Q: What does RPA+rSE@PBEsol//r²SCAN+rVV10 give for AlCl3-adsorbed hydroxylated bixbyite Y2O3 (111) surface, 3.1 bridging OH groups/nm² (associative (non-dissociative) adsorption at 0.52 nm⁻²) (remark: not checked against measurements; counts from the monomer, though the vapour can be largely dimers)?
A: The energy of adsorption, negative when adsorption is favorable is -3.94 eV.

Task: estimate the rev-vdW-DF2 result for surface decomposition of AlHCl* to AlH* + Cl* on the Al termination of Al3Ta(110) (remark: this method missed its lab check; no saddle was found on the path; the top lies below the separated reactants or products).
Answer: barrier along the proposed path, relative to the adsorbed reactant 0.42 eV

Q: What does DFT (r2SCAN) give for the hcp Ru(0001) / 4 atomic planes of bcc Ta(110) / CsCl-type NiAl(110) junction (bottom/middle/top, surface cell ratio 15:12:8, ε_max = 2.5%, in-plane rotation of close-packed rows between adjacent crystals 4° (lower interface), 4° (upper interface)) (remark: an idealized interface)?
A: The interlayer separation d (lower Ru/Ta) is 2.29 angstrom and the minimum Ru–Ta separation between Ta and the underlying Ru is 2.58 angstrom.

Task: estimate the r²SCAN+rVV10 result for the reaction Me* → CH2* + H* (ligand's decomposition on a metal; following CH4 → Me* + H) on bare Mo(110) (1.12 nm² cell).
Answer: ΔZPE‡ -0.15 eV and zero-point vibrational energy (ZPVE) correction to the reaction energy -0.15 eV

Q: What does r²SCAN with semicore states give for an In atom (bonded to 6 O at 2.08 to 2.34 Å) (the lower in coupling of 2 such) in amorphous In-Ga oxide (In:Ga = 3:1) (defect-free, quenched sample 4) (remark: such values missed their lab check, which had only other elements; a learned potential made the glass)?
A: The ¹¹⁵In quadrupolar coupling constant C_Q is -171 MHz.

Task: estimate the LC-ωPBE-D3(BJ)/SMD//B3LYP-D4 result for the Si(OH)2(OSiH3)(CH2CH3) + H2O reaction yielding Si(OH)3(CH2CH3) + SiH3(OH) in water (1 M undissociated species in pure water, implicit solvent only) (remark: checked against only a few measurements).
Answer: Gibbs free energy change for the reaction at 25 °C 8.8 kJ/mol

Q: What does DFT (r2SCAN) give for interstitial chlorine in amorphous InGaZnO4 quenched at 270 K/ps (charge -1, as a chloride ion, with Cl bonded to Zn at 2.39 Å, In at 2.53 Å, Ga at 2.57 Å) (remark: a learned potential made the glass)?
A: The highest harmonic frequency from a partial Hessian of the defect atoms only is 288 cm-1 and the Bader charge q_Bader of that Cl is -0.65 e.

Task: estimate the DFT (r2SCAN) result for interstitial O2 in a-InGaZnO with In:Ga:Zn = 2:1:2 (charge -2, as a peroxide ion, with O bonded to Zn at 2.00 Å, In at 2.28 Å, and O bonded to Zn at 1.97 Å, In at 2.25 Å) (remark: a learned potential made the glass; in a larger cell the conduction band may take its electrons).
Answer: oxygen–oxygen bond length 1.463 angstrom, highest harmonic frequency from a partial Hessian of the defect atoms only 907 cm-1 and average partial charge of that oxygen from Bader analysis -0.70 e